DFT-LDA predicts that a neutral P-site vacancy (V_P) in Al4PSb3 (space group R3m) (32-atom host supercell, chemical potentials taken from the elemental phases) has a formation energy of 3.30 eV. HSE06 hybrid DFT gives neutral H in an interstitial position (H_i) in Sr2Mg5Si3 (space group P4mm) (30-atom host supercell, chemical potentials taken from the elemental phases) (remark: doubtful: it includes the strain energy of another functional's geometry) a formation energy of -0.25 eV. r²SCAN+D3(BJ) predicts that a neutral In-site vacancy (V_In) (next to 2 As and 2 P) in In5N2PAs2 (space group Imm2) (30-atom host supercell, chemical potentials taken from the elemental phases) has a formation energy of 3.53 eV. MACE-MPA-0 (machine-learned potential) predicts that a neutral Ag-site vacancy (V_Ag) in Cs2LuAgCl6 (space group Fm-3m) (40-atom host supercell, chemical potentials taken from the elemental phases) has a formation energy of 0.18 eV.